DFT results

crystal, system, theory, remark, result
amorphous HfO₂ with 6.7 OH/nm², "(cyclopentadienyl)tris(dimethylamido)zirconium adsorbed on a full inhibitor layer of butanethiol (bound by BuSH + OH* → C4H9S* + H2O; 3.3 per nm²), 1.19 nm² supercell", HSE06-D3(BJ)//r2SCAN+rVV10, not checked against measurements; one patch of a glass that a learned potential made, molecular ΔE_ads (negative for binding) -0.83 eV
"TiN(111), with a full layer of NH in the places of the next N", "MoOCl4 adsorbed, 0.93 nm² cell", r2SCAN+rVV10, crowded by its periodic images; the adsorbed molecule is an ion, nearest-neighbour distance from the molecule's Cl to surface H 2.48 Å; percentage elongation of the most stretched Mo-Cl bond of the adsorbate 3 %; total Bader charge of the adsorbed molecule -0.84 e
amorphous Ta₂O₅ with 4.7 OH/nm², "reaction O-H* + Mo(MeCp)(CO)2(NO) → O-Mo(CO)2(NO)* + MeCpH (Mo(MeCp)(CO)2(NO) = dicarbonyl(methylcyclopentadienyl)(nitrosyl)molybdenum), 1.27 nm² supercell", r2SCAN+rVV10, not checked against measurements; one patch of a glass that a learned potential made; the slab has a lower form, "reaction energy from the separated reactants to the separated products -0.39 eV; annealed-surface reaction energy, separated reactants to separated products -0.67 eV"
clean Mo(110), "reaction Al(iBu)3 → C12H26Al* + H* (by C-H scission; Al(iBu)3 = triisobutylaluminium) at a full inhibitor layer of aniline (bound by aniline → C6H6N* + ½ H2; 2.6 per nm²), 1.54 nm² supercell", r2SCAN+rVV10, "not checked against measurements; from a constrained structure, not a true saddle", "ΔE_TS (vs. separated reactants) 1.99 eV; activation barrier from the adsorbed state 3.14 eV; shift of the transition-state energy by the inhibitor, inhibited less uninhibited surface, each at its best site 4.55 eV"
"hydroxylated monoclinic ZrO2(-111), with 4.5 bridging OH per nm², carrying the product of O-H* + Mo(NtBu)2(NMe2)2 → O-Mo(NtBu)2(NMe2)* + HNMe2", "reaction Mo(NtBu)2(NMe2)* + H2 → MoH(NtBu)2* + HNMe2, surface cell area 1.33 nm², p = 10 Pa", transition-state theory on optB88-vdW//r2SCAN+rVV10, not checked against measurements, "Arrhenius activation energy of the surface reaction starting from the adsorbed state at 250 °C 1.72 eV; base-10 logarithm of the unimolecular rate constant from the adsorbed state in s⁻¹ at 250 °C -5.9; log10 of the rate constant of the reverse reaction in s⁻¹ at 250 °C -1.5; Arrhenius desorption energy E_des of the gaseous product, T = 250 °C 0.81 eV; log10(k_des/s⁻¹) of the gaseous product at 250 °C 9.8; log10 of the reaction probability per impingement at T = 250 °C -18.7"
amorphous MoO3 with 4.1 OH per nm² (a model of molybdenum's native oxide), "reaction [C2H5O]* + Ru(EtCp)2 → EtCp* + [C2H5O]Ru(EtCp) (Ru(EtCp)2 = bis(ethylcyclopentadienyl)ruthenium) at a full inhibitor layer of ethanol (bound by EtOH + OH* → C2H5O* + H2O; 3.4 per nm²), less one molecule per cell,, 1.46 nm² cell", r2SCAN+rVV10, not checked against measurements; one patch of a glass that a learned potential made, reaction energy from the separated reactants to the separated products 2.30 eV
Si(110):H with one Si–H bond per top-layer atom, "reaction MoOCl4 → MoOCl3* + Cl* (opening one of the surface's Si-Si bonds), 1.25 nm² supercell", r2SCAN+rVV10, "this method missed its lab check on barriers; a higher saddle may lie on the way; a spin crossing wasn't calculated; an approximate top, which may be no true saddle; its electronic state is in doubt", ΔE_TS (vs. separated reactants) 1.06 eV
clean W(110), "tricarbonyl(trimethylenemethane)ruthenium adsorbed on a full inhibitor layer of aniline (bound by aniline → C6H6N* + ½ H2; 2.7 per nm²), less one molecule per cell,, 1.48 nm² supercell", optB88-vdW//r2SCAN+rVV10, not checked against measurements, molecular ΔE_ads (negative for binding) -2.50 eV
amorphous Al₂O₃ with 7.2 OH/nm², "reaction O-[C4H12NSi]* + Mo(NtBu)2(NMe2)2 → O-Mo(NtBu)2(NMe2)* + [C4H12NSi]NMe2 (Mo(NtBu)2(NMe2)2 = bis(tert-butylimido)bis(dimethylamido)molybdenum) at a full inhibitor layer of bis(dimethylamino)dimethylsilane (bound by SiMe2(NMe2)2 + H* → SiC4H12N* + C2H7N; 1.8 per nm²), less one molecule per cell,, surface cell area 1.11 nm², p = 10 Pa", transition-state theory on rev-vdW-DF2//r2SCAN+rVV10, not checked against measurements; an unconfirmed saddle; crowded by its periodic images; one patch of a glass that a learned potential made; other bonds change too; the slab has a lower form; with estimated vibrations, "log10 of the site-normalized net reaction rate in s⁻¹ at 150 °C, with competing channels neglected -15.2; log10 of the site-normalized net reaction rate in s⁻¹ at 250 °C, with competing channels neglected -13.5; log10 of the site-normalized net reaction rate in s⁻¹ at 350 °C, with competing channels neglected -12.4"
"amorphous WO₃ slab with 4.1 OH per nm², standing in for the native oxide on W, on which O-H* + MoOCl₄ → O-MoOCl₃* + HCl has taken place", "H2 adsorbed, surface cell area 1.46 nm², p = 10 Pa", transition-state theory on ωB97M-V//r2SCAN+rVV10, not checked against measurements; one patch of a glass that a learned potential made; the precursor's own reaction is doubtful; the reference surface relaxed to a lower form, "base-10 logarithm of the equilibrium fractional coverage of the intact adsorbate at 250 °C, without reactions -7.4"
"Si(100)-(2×1), with one OH and one H on each dimer, and every OH on the same side of the row versus amorphous SiO2 with 4.1 OH per nm²", "initial uptake of methoxo(methyl)bis(methylcyclopentadienyl)hafnium with no inhibitor, precursor at 10 Pa", transition-state theory on HSE06-D3(BJ)//r2SCAN+rVV10 (no better than guessing on published processes), "r2SCAN+rVV10 missed its lab check on sticking probabilities; first steps on ideal surfaces, not a film's selectivity; one patch of a glass that a learned potential made; the reference surface relaxed to a lower form; the slab has a lower form; this approach missed its lab check on selectivity", lg of the hydroxylated Si/SiO₂ uptake rate ratio at 150 °C -1.2; lg of the hydroxylated Si/SiO₂ uptake rate ratio at 250 °C -2.2; lg of the hydroxylated Si/SiO₂ uptake rate ratio at 350 °C -2.2
amorphous SiO2 with 4.1 OH per nm², "reaction O-[C3H9Si]* + CoCp(CO)2 → O-Co(CO)2* + [C3H9Si]C5H5 (CoCp(CO)2 = dicarbonyl(cyclopentadienyl)cobalt) at a full inhibitor layer of (dimethylamino)trimethylsilane (bound by SiMe3(NMe2) + H* → SiC3H9* + C2H7N; 2.8 per nm²), 1.45 nm² cell, gas at 10 Pa", transition-state theory on r2SCAN+rVV10, "not checked against measurements; from a constrained structure, not a true saddle; one patch of a glass that a learned potential made; the slab has a lower form; with estimated vibrations", log10 of the pre-exponential factor for the reaction from the adsorbed state in s⁻¹ at 250 °C 12.8